formula & space group & case & theory & remark & E$_{b}$ (positive if bound) [eV] \\
\hline
Cu & Fm-3m & Ru-H pair (Ru on Cu's site and interstitial H), 108-site supercell, 3.20 Å apart, sharing 3 host neighbours, H beside 6 Cu & DFT-r2SCAN & not checked against measurements & -0.075 \\